First-principles data

Within PET-OMat-S (machine-learned potential), monoclinic ordered W0.125Mo0.875 (No. 10) is found to have a shear modulus (Hill average) of 115.0 GPa and a Young's modulus (Hill average) of 299.5 GPa.